DFT results

compound & space group & functional & relative change in magnetic moments Δm/m at ΔV/V = +1% [%] \\
\hline
D019 Mn3Ge & - & r2SCAN & 1.19 \\
hexagonal Co3Ni & P63/mmc & r2SCAN & 0.44 \\